## aluminum nitride in #186, N recoil, wurtzite structure, bonded to 4 Al, 192-atom cell at 0 K, kicked about 3° off the line of one of its bonds, towards that neighbour, 3° from pointing at a bonded neighbour, 71° from the c axis, on a line that passes 0.1 Å from the Al atom 1.9 Å ahead, one trajectory after a recoil of 39.1 eV
PBEsol on r2SCAN geometries results
remark: not checked against measurements
trajectory's peak potential energy above that of the defect-free crystal: 27.04 eV

## silicon carbide in #216, C recoil, bonded to 4 Si, 184-atom cell at 0 K, kicked along [0.75 0.4 1], 54° from pointing at a bonded neighbour, on a line that passes 1.0 Å from the C atom 2.9 Å ahead, one trajectory after a recoil of 27.1 eV
r2SCAN molecular dynamics results
potential energy relative to the perfect crystal at 23.74 fs: 16.65 eV
potential energy relative to the perfect crystal at 36.39 fs: 20.88 eV
potential energy relative to the perfect crystal at 55.94 fs: 22.33 eV
potential energy relative to the perfect crystal at 82.42 fs: 20.84 eV
potential energy relative to the perfect crystal at 121.81 fs: 19.16 eV
potential energy relative to the perfect crystal at 181.83 fs: 18.04 eV

## Si in Fd-3m, recoiling Si atom, bonded to 4 Si, 144-atom cell at 0 K, kicked along [-0.17 -0.23 1], 39° from pointing at a bonded neighbour, on a line that passes 1.5 Å from the Si atom 1.8 Å ahead, one trajectory after a recoil of 20.6 eV
r2SCAN molecular dynamics results
potential energy relative to the perfect crystal at 37.35 fs: 10.95 eV
potential energy relative to the perfect crystal at 56.64 fs: 13.76 eV
potential energy relative to the perfect crystal at 84.35 fs: 16.97 eV

## SiGe in #216, Si recoil, bonded to 4 Ge, 144-atom cell at 0 K, kicked along [1 1 0.17], 28° from pointing at a bonded neighbour, on a line that passes 0.5 Å from the Si atom 3.9 Å ahead, one trajectory after a recoil of 22.6 eV
r2SCAN molecular dynamics results
potential energy relative to the perfect crystal at 37.47 fs: 9.16 eV
potential energy relative to the perfect crystal at 55.13 fs: 12.22 eV
potential energy relative to the perfect crystal at 82.22 fs: 16.70 eV
potential energy relative to the perfect crystal at 123.35 fs: 17.46 eV
potential energy relative to the perfect crystal at 187 fs: 14.02 eV
potential energy relative to the perfect crystal at 277.47 fs: 12.71 eV

## germanium in #227, Ge recoil, bonded to 4 Ge, 144-atom cell at 0 K, kicked along [0.69 1 -0.38], 54° from pointing at a bonded neighbour, on a line that passes 1.3 Å from the Ge atom 4.5 Å ahead, one trajectory after a recoil of 27.1 eV
r2SCAN molecular dynamics results
potential energy relative to the perfect crystal at 669.98 fs: 12.49 eV

## gallium arsenide in #216, As recoil, bonded to 4 Ga, 144-atom cell at 0 K, kicked about 3° off [-1-1-1], 3° from pointing at a bonded neighbour, on a line that passes 0.1 Å from the Ga atom 2.5 Å ahead, one trajectory after a recoil of 10.9 eV
PBEsol on r2SCAN geometries results
remark: not checked against measurements
trajectory's peak potential energy above that of the defect-free crystal: 7.67 eV

## magnesium oxide in #225, O recoil, bonded to 6 Mg, 184-atom cell at 0 K, kicked along [-0.38 0.53 1], 33° from pointing at a bonded neighbour, on a line that passes 1.1 Å from the Mg atom 1.8 Å ahead, one trajectory after a recoil of 35.7 eV
RPBE on r2SCAN geometries results
remark: not checked against measurements
trajectory's peak potential energy above that of the defect-free crystal: 27.53 eV

## Si3N4, recoiling N atom, β-Si3N4 structure, on a threefold axis, bonded to 3 Si, 182-atom cell at 0 K, kicked along [-0.73 0.22 0.51 1], 40° from pointing at a bonded neighbour, on a line that passes 0.4 Å from the Si atom 4.3 Å ahead, one trajectory after a recoil of 15.7 eV
RPBE on r2SCAN geometries results
remark: not checked against measurements
trajectory's peak potential energy above that of the defect-free crystal: 11.99 eV

## silica, O recoil, α-quartz structure, bonded to 2 Si, 180-atom cell at 0 K, kicked along [-0.78 1 -0.22 -0.16], 89° from pointing at a bonded neighbour, on a line that passes 0.8 Å from the O atom 3.5 Å ahead, one trajectory after a recoil of 13.1 eV
r2SCAN molecular dynamics results
potential energy relative to the perfect crystal at 2.68 fs: 0.55 eV
potential energy relative to the perfect crystal at 4.48 fs: 1.47 eV
potential energy relative to the perfect crystal at 6.29 fs: 2.72 eV
potential energy relative to the perfect crystal at 8.17 fs: 4.13 eV
potential energy relative to the perfect crystal at 12.3 fs: 6.95 eV
potential energy relative to the perfect crystal at 18.78 fs: 9.78 eV

## Al2O3, recoiling O atom, corundum structure, bonded to 4 Al, 190-atom cell at 0 K, kicked about 3° off the line of one of its bonds, away from that neighbour, 45° from pointing at a bonded neighbour, 60° from the c axis, on a line that passes 1.0 Å from the O atom 4.5 Å ahead, one trajectory after a recoil of 35.7 eV
HSE06 on r2SCAN geometries results
remark: not checked against measurements
trajectory's peak potential energy above that of the defect-free crystal: 25.70 eV

## hafnium oxide, O recoil, monoclinic baddeleyite structure, axes a < b < c, β = 99°, bonded to 3 Hf, 192-atom cell at 0 K, kicked about 3° off the line of one of its bonds, away from that neighbour, 33° from pointing at a bonded neighbour, 112° from the c axis, on a line that passes 1.0 Å from the O atom 2.3 Å ahead, one trajectory after a recoil of 29.7 eV
r2SCAN molecular dynamics results
potential energy relative to the perfect crystal at 28.08 fs: 12.77 eV
potential energy relative to the perfect crystal at 41.54 fs: 18.33 eV
potential energy relative to the perfect crystal at 63.54 fs: 19.88 eV
potential energy relative to the perfect crystal at 93.88 fs: 18.93 eV
potential energy relative to the perfect crystal at 139.16 fs: 17.87 eV
potential energy relative to the perfect crystal at 207.87 fs: 16.44 eV

## tungsten disulfide, S recoil, 2H polytype, bonded to 3 W, 150-atom cell at 0 K, at r2SCAN+rVV10's lattice, kicked about 3° off the line of one of its bonds, towards that neighbour, 3° from pointing at a bonded neighbour, 47° from the c axis, on a line that passes 0.1 Å from the W atom 2.4 Å ahead, one trajectory after a recoil of 17.2 eV
r2SCAN molecular dynamics results
potential energy relative to the perfect crystal at 39.31 fs: 6.26 eV
potential energy relative to the perfect crystal at 58.34 fs: 11.25 eV
potential energy relative to the perfect crystal at 87.39 fs: 13.68 eV
potential energy relative to the perfect crystal at 135.16 fs: 14.56 eV
potential energy relative to the perfect crystal at 201.01 fs: 13.29 eV
potential energy relative to the perfect crystal at 296.56 fs: 13.21 eV